Simulation summary

formula	space group	theory	remark	r2SCAN+U phonon thermal conductivity in the a direction at room temperature from Boltzmann transport theory [W/m·K]	b-axis κL at room temperature from the phonon BTE with r2SCAN+U [W/m·K]	κph ∥ c (300 K, BTE, r2SCAN with Hubbard U) [W/m·K]	r2SCAN+U Boltzmann-transport lattice thermal conductivity κl along the highest-κ direction at room temperature [W/m·K]	directionally averaged isotopically pure lattice thermal conductivity κ_lat at room temperature from the Boltzmann transport equation with r²SCAN+U [W/m·K]
Ca2CuNi2O12V3	C2/c, no. 15	r²SCAN+U	without scattering by spins	2.18	1.85	1.95	2.33	2.00
Ca2V3O8	C2/m	r²SCAN+U	without scattering by spins	5.49	5.52	6.23	6.37	5.80